| Formula | Symmetry | Functional | per-atom electron population of the occupied N(2p) states | Barycentre of the filled part of the N 2p band referenced to the valence band edge Ev [eV] | per-atom electron population of the occupied H(1s) states | Barycentre of the filled part of the H 1s band referenced to the valence band edge Ev [eV] | per-atom electron population of the occupied Co(3d) states | Barycentre of the filled part of the Co 3d band referenced to the valence band edge Ev [eV] |
|---|---|---|---|---|---|---|---|---|
| C15H14CoN2O4 | No. 2 | r2SCAN+rVV10 | 3.4 | -5.36 | 0.7 | -6.48 | 7.2 | -1.82 |